DFT results

Calculations on the gas-phase EI fragmentation pathway V(NH$_{2}$)$_{3}$ + e⁻ → [V(NH$_{2}$)$_{2}$]⁺ + NH$_{2}$ + 2e⁻ with B2GP-PLYP-D3(BJ)//ωB97X-D3(BJ) (remark: not checked against measurements) yield a thermochemical threshold energy at 0 K of 10.29 eV.

Calculations on the gas-phase dissociative ionization e⁻ + InH2(tBu) → InH(tBu) + H⁺ + 2 e⁻ with B2GP-PLYP-D3(BJ)//ωB97X-D3(BJ) (remark: not checked against measurements) yield a thermochemical threshold energy at 0 K of 16.42 eV.